Simulation summary

| crystal | space group | case | method | remark | result | expt. |
|---|---|---|---|---|---|---|
| chalcopyrite CuGaTe2 | I-42d | +2% uniaxial strain along [100] | PET-OMat-S (machine-learned potential) | - | volume per atom 28.4 A^3/atom | - |
| rock-salt calcium oxide | Fm-3m, no. 225 | under 4 GPa pressure | r2SCAN | - | average ε_∞ 3.538; isotropically averaged refractive index n(λ → ∞) 1.881; linear birefringence (e-ray index minus o-ray index) 0.000 | CaO (Fm-3m) at ambient pressure: electronic permittivity = 3.27; CaO (cubic, Fm-3m) at ambient pressure: refractive index = 1.8396 (single crystal, at 589 nm, 298 K) |
| In3AlAs3P | R3m, no. 160 | - | r2SCAN | - | formation energy from the elements -0.44 eV/atom | - |
| ScCu4Cd | F-43m | on the lattice of ScCu4In | r2SCAN | - | mean NN distance 2.619 Å; average of the 16 shortest interatomic distances from the Cd site 2.940 Å | - |
| CdHgZn4Se2Te4 | P2 | - | Stillinger-Weber (force field) | doubtful: it relaxed to a cell whose proportions differ from the given one's by over 8% | highest zone-center phonon frequency of the computed cell 269.5 cm^-1; energy of mixing ΔE_mix (reference states: CdZn2SeTe2 and HgZn2SeTe2, both in space group P2) 0.085 meV per atom | - |
| Ge13C | I-4m2, no. 119 | -1% isotropic strain within the (001) plane | r2SCAN | - | unit cell dimension a 3.866 Å; length of lattice vector c 39.04 Å; ρ_calc 5.444 g/cc; mean NN distance 2.369 Å; shortest C nearest-neighbour distance 2.194 Å; longest center-to-vertex distance in the C coordination polyhedron 2.194 Å | - |
| In5PAsSb3 | Imm2 | - | PBEsol | - | formation energy from the elements -0.09 eV/atom | - |
| In2Te | Cmcm, no. 63 | -1% isotropic strain within the (100) plane | optB88-vdW | - | density of states N(E) averaged over approximately E_F ± 0.2 eV 0.410 states/eV per atom | - |